α-cristobalite SiO2(101) with 4.9 single silanols per nm², C atom (in C3H9Al; bonded to 3 H and Al; C-Al 2.03 Å) of the adsorbed product of the step O-SiMe3* + Al2Me6 → O-Al2Me5* + SiMe4 (earlier: SiMe3(NMe2) binds at O-H and loses NMe2 as HNMe2), coverage 0.61 per nm² / r2SCAN on r2SCAN+rVV10 geometries (remark: the product may have lower forms) / Bader charge of C (ground state) -0.77 e / Bader charge of C (with the core hole, counting its charge) -1.45 e / adsorbate's gain of Bader electrons with the core hole (which overstates the charge transfer) 0.08
OH-terminated m-HfO2(-111) (terminal OH: 2.3 nm⁻², bridging OH: 2.3 nm⁻²), surface Hf atom (bonded to 6 O, and to O of the adsorbate; 1.8 Å below the adsorbate-free surface's top heavy atom; one of 2 alike) beside reacted BuPO3H2 (split into C4H10O3P (on Hf) and H (on O)), coverage 0.76 per nm² / r2SCAN+rVV10 (remark: other products may be lower) / shortest bond length Hf-O 2.10 Å / longest bond length Hf-O 2.25 Å / bond length Hf-O (to the adsorbate) 2.14 Å
gas-phase reaction GeH3(OiPr) → GeH2(OiPr) + H / PBE0-D3(BJ) / bond dissociation enthalpy at 298 K 330.1 kJ/mol / reaction entropy at 298 K and 1 bar 117 J/(mol K)
unimolecular decomposition of the free MgHCl cation to Cl + MgH⁺ / ωB97M-V//ωB97X-D3(BJ) (remark: not checked against measurements) / dissociation energy at 0 K 1.35 eV
gaseous InMe(NHMe)⁻, singlet, anion of: methyl(methylamido)indium / ωB97X-D3(BJ) / Hirshfeld charge on the In atom -0.12 e / Hirshfeld charge on the methyl ligand -0.42 e / Hirshfeld charge on the methylamido ligand -0.46 e
TiH(NH2)Cl adsorbed on N/Ti-terminated TiN(100) / r2SCAN+rVV10//rev-vdW-DF2 (remark: the same calculation in rev-vdW-DF2 missed its lab check) / formation energy (against Ti(s), HCl(g), NH3(g) and H2(g)) -3.90 eV
AlClI2* → AlI2* + Cl* on Al/Co-terminated CoAl(110) / rev-vdW-DF2 (remark: this method puts whole depositions too far uphill; an adsorbate has partly split; a bond is so stretched that an adsorbate may be little more than its pieces) / reaction energy (each species adsorbed separately) 0.19 eV
one magnesium atom incorporated in MnP-type RhSi at the silicon lattice site 1.4 Å below the (011) surface terminated by silicon, axes b < a < c / RPBE on rescaled rev-vdW-DF2 geometries (remark: the same calculation in rev-vdW-DF2 missed its lab check on pure metals) / substitution energy (Mg taken from solid Mg, Si returned to solid Si) 1.65 eV / segregation energy (from the like site 4.2 Å deep, negative if this site is favored) 0.14 eV
amorphous InGaZnO4, O atom (bonded to 1 In, 1 Ga and 2 Zn; 3.50 Å from the defect) at an O vacancy (charge 0; the missing O was bonded to 1 Ga and 3 Zn; nearest metals Ga at 1.5 Å, Zn at 1.5 Å, Zn at 2.6 Å, Zn at 2.7 Å and Ga at 3.6 Å) / HSE06 on r2SCAN geometries (remark: such values missed their lab check; a learned potential made the glass) / quadrupole coupling C_Q of ¹⁷O -1.81 MHz
OH-terminated a-WO3 (4.1 OH/nm²) as a model for tungsten native oxide, reaction O-H* + MoO2Cl2 → O-MoO2Cl* + HCl at a full inhibitor layer of ethanol (bound by EtOH + OH* → C2H5O* + H2O; 3.4 per nm²), 1.46 nm² cell / ωB97M-V//r2SCAN+rVV10 (remark: not checked against measurements; one patch of a glass that a learned potential made) / transition-state energy (relative to the separated reactants) 0.35 eV / activation barrier (from the adsorbed state) 1.15 eV / shift of the transition-state energy by the inhibitor (inhibited less uninhibited surface, each at its best site) 0.55 eV / reaction energy (from the separated reactants to the adsorbed products) -0.08 eV / reaction energy (from the separated reactants to the separated products) 0.21 eV
amorphous oxide with a metal composition of In:Ga:Zn = 1:2:1, O atom (neighbours Ga at 1.87 Å (which has 4 O), In at 2.11 Å (5 O), In at 2.22 Å (6 O), In at 2.58 Å (4 O); 2.07 Å from the defect) at an O vacancy (charge 0; the missing O was bonded to 3 In and 1 Ga; nearest metals In at 1.3 Å, Ga at 2.0 Å, In at 2.4 Å, In at 2.5 Å and Zn at 3.1 Å) / r2SCAN with a full core hole (remark: such values missed their lab check; a learned potential made the glass) / shift of the onset of the O K-edge absorption (relative to the same atom without the defect) -0.04 eV / shift of the centroid of the O K-edge absorption (relative to the same atom without the defect) 0.14 eV
zirconium-doped R3m InGaZnO4 with a dopant concentration of 3.1×10²¹ cm⁻³ (25% of the zinc sites), crystal with Ga and Zn in separate layers, periodic array of neutral dopants, at the undoped r2SCAN lattice, no spin-orbit coupling / r2SCAN (remark: not checked against measurements; the Fermi level is uncertain) / Fermi level above the conduction band edge 2.494 eV
unsupported (010) nanosheet comprising 6 cationic layers of m-Hf0.5Zr0.5O2 (P21/c), Hf and Zr in alternate planes, with 1 NH3 taken up on each face per 27 Å² cell / PBEsol on r2SCAN+rVV10 geometries (remark: not checked against measurements; sensitive to the arrangement of H) / magnitude of the difference between its faces' vacuum levels 0.03 eV
polar orthorhombic ZrO2 with Sn substituting for 18.8% of the cations, stress-free, one quasi-random Zr26Sn6O64 cell, uniform polarization reversal with the polar and spacer layers swapping roles / HSE06 on r2SCAN+rVV10 geometries / theoretical band gap (at the transition state) 5.59 eV
elementary step CH3N(CH2)CH2C(CH2)O* + O* → CH2N(CH2)CH2C(CH2)O* + OH* on Cu(111) / harmonic transition-state theory on r2SCAN+rVV10//rev-vdW-DF2 (remark: the same calculation in rev-vdW-DF2 missed its lab check on barriers) / log10 of the forward rate constant in s⁻¹ (200 °C, per site at unit coverages) 5.4 / log10 of the forward rate constant in s⁻¹ (300 °C, per site at unit coverages) 6.9 / log10 of the forward rate constant in s⁻¹ (400 °C, per site at unit coverages) 8.0 / log10 of the backward rate constant in s⁻¹ (300 °C, per site at unit coverages) 7.8
SiH2Cl2/β-Si3N4(0001) with 6.0 NH2 and 6.0 NH per nm², coverage 0.67 per nm², intact / RPBE-D3//r2SCAN+rVV10 (remark: not checked against measurements) / adsorption energy (negative if bound) -0.57 eV